With DFT (PBEsol), we obtain for the Σ3 (111)[1-10] symmetric tilt grain boundary in fcc Au (pulled along its normal at 0 K with the lateral lattice held, 12-site bicrystal 2.9 Å across at its narrowest with boundaries 14 Å apart) (remark: not checked against measurements; too small to tell from the scatter between runs) a change in ideal tensile strength relative to the perfect crystal pulled the same way in its primitive cell of -5.9 %.
Calculations on the Σ5 [001]-axis symmetric tilt grain boundary with (210) boundary plane in fcc Ir (uniaxial tension normal to the boundary at 0 K, in-plane lattice fixed, 30-site bicrystal, narrowest width 3.9 Å, boundary spacing 13 Å) with DFT (PBEsol) (remark: not checked against measurements; the boundary gave way in part first, so it may depend much on the loading steps) yield a change in ideal tensile strength relative to the perfect crystal pulled the same way in its primitive cell of -29.2 %.